## InSbSi₂Te₆ (space group No. 149), (0001) slab
r2SCAN+rVV10 results
IP: 5.22 eV

## MgTlF₃ (space group No. 194), (101̄0) slab
r2SCAN results
γ_surf: 0.47 J m⁻²

## InB₃O₆ (space group No. 186)
r2SCAN results
K_0: 141 GPa

## SnInSc (space group No. 63)
r2SCAN+rVV10 results
density: 6.74 g/cc
formation energy with respect to competing phases: 12 meV/atom
crystal binding energy relative to isolated atoms: 3.95 eV atom⁻¹
D(E_F): 0.54 per eV per atom

## KMgAsO4 (space group P21)
r2SCAN results
cell volume per atom: 15.6 Å³/atom

## GaZnPS (space group No. 31)
the study of doping limits (r2SCAN, against HSE06's band edges) results
E_F − E_V at the p-type doping limit: 0.19 eV
n-type dopability limit below the conduction-band minimum (CBM): 0.73 eV

## AlPtZr (space group No. 189)
r2SCAN results
shear modulus G: 53 GPa
Young modulus: 145 GPa

## AlMnSiO₅ (space group No. 58)
HSE06 results
theoretical smallest valence-to-conduction band separation at the same k-point: 4.14 eV

## Ta2Ni7 (space group C2/m), (110) surface, no spin
r2SCAN results
γ_surf: 2.74 J m⁻²

## Bi₃SbTe₆ (space group No. 11), Va_Te⁰, tellurium chemical potential at its upper limit
r2SCAN+rVV10 results
ΔE_f: 1.35 eV

## InAsS₄ (space group No. 82)
r2SCAN+rVV10 results
density: 3.48 g/cc
formation energy with respect to competing phases: 84 meV/atom
crystal binding energy relative to isolated atoms: 3.31 eV atom⁻¹

## K₃NdP₂O₈ (space group No. 11), (100) slab
r2SCAN results
γ_surf: 0.42 J m⁻²

## ordered GeTe₀.₇₅Se₀.₂₅ (space group No. 13)
HSE06 with spin-orbit coupling where it matters, averaged at 300 K, over all directions results
avg. m_h* at the HSE06 level: 0.10 m_e

## GaCo₁₀B₃ (space group No. 225), Sn in dilute solid solution
r2SCAN results
ΔH_sol(Sn): 0.26 eV
enthalpy of solution of Sn at saturation: 0.26 eV
V(cell with one Sn solute) − V(pristine cell): 4.6 Å^3

## HfGe (space group No. 62), Al in dilute solid solution
r2SCAN results
ΔH_sol(Al): 0.09 eV
enthalpy of solution of Al at saturation: 0.44 eV
V(cell with one Al solute) − V(pristine cell): 0.8 Å^3

## Pd7B3 (space group P63mc)
r2SCAN results
density: 10.47 g/cc
formation energy with respect to competing phases: 26 meV/atom
crystal binding energy relative to isolated atoms: 4.97 eV atom⁻¹
D(E_F): 0.35 per eV per atom

## Sc5CN4 (space group I4/m), (001) surface
r2SCAN+rVV10 results
workfunction: 4.21 eV

## IrW₁₅C₁₆ (space group No. 42)
r2SCAN results
cell volume per atom: 10.4 Å³/atom

## BiAg₃Se₄ (space group No. 12)
r2SCAN+rVV10 results
heat of formation: -0.19 eV atom⁻¹

## MgSb₄Te₇ (space group No. 164)
HSE06 results
theoretical band gap E_g: 0.40 eV

## Sn₂CaI₆ (space group No. 166)
G₀W₀@r2SCAN (with r2SCAN's spin-orbit coupling added) results
theoretical G0W0+SOC direct band gap: 2.82 eV
theoretical difference between the direct and fundamental band gaps (G0W0+SOC): 0.00 eV

## MgCa₁₁Sr₄O₁₆ (space group No. 139)
r2SCAN0 results
theoretical band gap E_g: 6.17 eV

## Ga₂CuSbTe₂ (space group No. 119)
r2SCAN results
cell volume per atom: 27.9 Å³/atom

## GaKGeS₄ (space group No. 4)
r2SCAN+rVV10 results
cell volume per atom: 25.8 Å³/atom